DFT results

According to r2SCAN+rVV10, NaLiMnI₃Br in P1 (remark: doubtful) has a mean electron mass of 3.94 electron masses. At the PBEsol level, In₃GaAl₂N₆ in C2 shows a mean electron mass of 0.13 electron masses. According to HSE06, NaLiZnTe₂ in P3m1 has a mean electron mass of 0.14 electron masses. At the r2SCAN level, CuCd₂InS₄ in I4̄2m shows a mean electron mass of 0.11 electron masses. According to LDA, Ba2SrS3 in Immm (remark: doubtful) has a mean electron mass of 0.41 electron masses. At the rev-vdW-DF2 level, a 2D sheet of Sc₂S₃ in P3̄m1 (number of layers: 2) shows a mean electron mass of 0.81 electron masses. According to HSE06, Cs₂GeBr₅I in I4mm has a mean electron mass of 0.46 electron masses. According to HISS, MnTiF6 in Fm-3m (remark: doubtful) has a mean electron mass of 3.83 electron masses.